First-principles data

Within r²SCAN, orthorhombic Ag2TlAsS4(100) in I222 (slab thickness = 10.0 Å) (remark: doubtful: the cells may differ in a second way, such as a distortion that only some of them made, so their differences needn't come from the stated change) is found to have a surface formation energy of 0.22 J/m2.
Within r²SCAN, a Sn atom occupying a Bi lattice site (Sn_Bi) in monoclinic CsKPb2Bi2 in Cm (1-in-12 replacement) is found to have a b-axis length of 7.013 Å, a lattice parameter c of 6.835 Å, a mean distance between the dopant and its 6 nearest neighbours of 3.477 Å and a volume change per atom of -1.512 %.
Within r²SCAN, orthorhombic Nb3W3Mo2 in Immm is found to have a length of lattice vector a of 4.523 Å, a b-axis length of 4.541 Å, a lattice parameter c of 12.83 Å, a crystallographic density D_x of 12.88 g/cc, an average nearest-neighbour interatomic distance of 2.766 Å and a minimum atomic pair distance r_min of 2.758 Å.
Zr2TaSeS4Te in Cm was studied in rev-vdW-DF2, where its theoretical band gap equals 0.00 eV.
A sheet of SnP2O6F2 in P-3 (1 layer) was studied in rev-vdW-DF2, where its formation enthalpy equals -2.27 eV atom⁻¹.
A neutral Co vacancy (4-fold site) in TiCo2NiSi2 in Pmn21 (24-atom cell, from the pure elements) was studied in TM (remark: doubtful: it includes the strain energy of another functional's geometry), where its E_f equals 1.56 eV.
orthorhombic Ba2SnPbRh2Ge4 in Amm2 was studied in WC, where its volume equals 23.2 Å3/atom.
Within AM05, hexagonal MgZr6Sn in P-6m2 is found to have an electronic density of states near the Fermi level (within about 0.4 eV) of 0.944 states/eV per atom.
Within HSE, a Zn atom occupying an Al lattice site (Zn_Al) (4-fold site) in monoclinic CaAl2SiO6 in Cc (1-in-8 replacement) is found to have a substitution energy of 6.80 eV.
Within SCAN, a Zr atom occupying a Ti lattice site (Zr_Ti) in cubic TiW2 in Fd-3m (1-in-8 replacement) is found to have an electronic density of states near the Fermi level (within about 0.4 eV) of 0.512 states/eV per atom.
Within GGA-PBEsol, a Ta atom occupying a Ti lattice site (Ta_Ti) in LiNbO3-type MgTiO3 (1-in-8 replacement) is found to have a substitution energy of 1.51 eV.
A neutral Ti-site vacancy (V_Ti) in cubic Ti3Cu in Pm-3n (32-atom cell, Ti-rich growth conditions) was studied in HSE (remark: doubtful: it includes the strain energy of another functional's geometry), where its E_f equals 2.42 eV.
orthorhombic Ti4Fe2Ir4Pd2ZnGa3 in Fmm2 was studied in BLYP (remark: doubtful: it includes the strain energy of another functional's geometry), where its Ti2FeIr2PdZn2–Ti2FeIr2PdGa2 mixing energy (P-4m2 endmembers as reference) equals -11.27 meV atom⁻¹.
Within PET-OMat-S (machine-learned potential), a Se atom occupying a N lattice site (Se_N) in hexagonal Ti2InN in P6_3/mmc (1-in-8 replacement) is found to have a substitution energy of 3.68 eV.
Within DFT-LDA, monoclinic BaNb2O6(010) in C2/m (slab thickness = 7.8 Å) is found to have an ionisation energy of 6.41 eV.
Within r²SCAN, orthorhombic LaPtGa2Al(100) in Imm2 (slab thickness = 17.0 Å) is found to have a workfunction of 4.05 eV.